Compound	Symmetry	System	Functional	Remark	Result
C15 Co2Yb	-	-	PBEsol+SOC	4f moments left out	density of states within about 0.4 eV of the Fermi level 1.280 states/eV per atom; largest spin moment on one atom 0.953 μB; largest orbital moment on one atom, in size 0.083 μB
MnTaV	Imma	-	r²SCAN+rVV10	doubtful: the cells may be in different spin or electronic states, so their differences needn't come from the stated change	density of states within about 0.4 eV of the Fermi level 0.909 states/eV per atom
AgAl2Cu2	P4/m	-	LDA	-	density of states within about 0.4 eV of the Fermi level 0.203 states/eV per atom
C2N3Ta4W	Cm	neutral tantalum monovacancy (V_Ta) (next to 4 C and 2 N), 30-atom simulation cell	r2SCAN	-	density of states within about 0.4 eV of the Fermi level 0.318 states/eV per atom
Al	P31m	-	mBEEF	doubtful	density of states within about 0.4 eV of the Fermi level 0.445 states/eV per atom
WRu4Al3	I4/mmm	neutral Al-on-W antisite, 32-atom cell	HSE12	-	density of states within about 0.4 eV of the Fermi level 0.285 states/eV per atom
CoCu2Ti	P4/mmm	-	r2SCAN	-	density of states within about 0.4 eV of the Fermi level 1.012 states/eV per atom
paramontroseite vanadium dioxide	-	vanadium-site ruthenium (Ru_V), 25% Ru doping	MS-B86bl	-	density of states within about 0.4 eV of the Fermi level 0.450 states/eV per atom; spin polarisation near the Fermi level 49.06 %; net spin moment of the cell 3.002 μB; largest spin moment on one atom 1.126 μB
BiSbTe3	C2/m	-	HSE06	-	density of states within about 0.4 eV of the Fermi level 0.154 states/eV per atom
1T-ZrTe2	P-3m1	Ga substituting for Zr, 11.1% Ga	r²SCAN+D3(BJ)	-	density of states within about 0.4 eV of the Fermi level 0.281 states/eV per atom
AuGeIn2Sr	I4mm	-	r2SCAN	-	density of states within about 0.4 eV of the Fermi level 0.262 states/eV per atom
Cu4STe2	P21/m	neutral nitrogen at an interstitial site (N_i), 28-atom simulation cell	HSE06	-	density of states within about 0.4 eV of the Fermi level 0.362 states/eV per atom
Cu2Ni	P-3m1	neutral boron at an interstitial site (B_i), 27-atom simulation cell	HSE06	-	density of states within about 0.4 eV of the Fermi level 0.372 states/eV per atom
Co5NiPd4	P3m1	-	AM05	-	density of states within about 0.4 eV of the Fermi level 1.073 states/eV per atom; spin polarisation near the Fermi level -64.81 %; largest spin moment on one atom 1.936 μB
rock-salt ZrN	Fm-3m	neutral Zr vacancy, 32-atom cell	PBEsol	-	density of states within about 0.4 eV of the Fermi level 0.318 states/eV per atom
BaZn5	Cmcm	barium-site lanthanum (La_Ba), site fraction 1/4	r²SCAN+D3(BJ)-ATM	-	density of states within about 0.4 eV of the Fermi level 0.351 states/eV per atom